We ran DD-r2SCAN on a pair made of an O-site vacancy and Hf-site Mg in monoclinic hafnium dioxide (on the O site with 3 Hf neighbours at a mean 2.08 Å, net spin 0 μB at charge 0 and 1 μB at charge -1, in a metastable form at charge 0) and found that its acceptor level (0/-1) above Ev is 4.82 eV and its acceptor level (0/-1) below Ec is 1.76 eV.